Formula, Symmetry, Case, Method, Remark, "Lowest principal value of the migration dipole tensor, P_saddle − ⟨P_ground⟩ with the ground state averaged over its orientations (positive when it dilates the lattice) [eV]", "ΔP_2 (ΔP_1 ≤ ΔP_2 ≤ ΔP_3), principal values of the saddle-point elastic dipole minus the orientation-averaged ground-state dipole, positive = expansive [eV]", "Maximum eigenvalue of the elastic dipole difference P_saddle − ⟨P_gs⟩, with ⟨ ⟩ the average over orientations (positive = expansive) [eV]"
cubic scandium oxide, "Ia-3, #206", "migration of the Be interstitial, path: the lowest for long-range travel, charge +2", r2SCAN, not checked against measurements, -12.6, -3.8, -1.6